DFT results

Crystal  Symmetry  Functional  Lowest optical phonon frequency at Γ (imaginary shown as negative) [1/cm]
CsNaBr$_{2}$  No. 129  PET-OMAD-S (machine-learned potential)  22.10
TaPd$_{3}$  No. 59  DFT (PBEsol)  99.18
NaO2Cl  Cmcm  DFT (LDA)  -127.8
Ti$_{2}$NbAl  No. 123  DFT (PBEsol)  197.4
Lu3TlC  Pm-3m  DFT (r2SCAN)  78.88
Nb$_{3}$Mo$_{2}$Cu  No. 123  hybrid DFT (HSE06)  76.46
ZnAsP  No. 156  MACE-MPA-0 (machine-learned potential)  84.10
MgSc2Fe  P4/mmm  hybrid DFT (HSE06)  162.5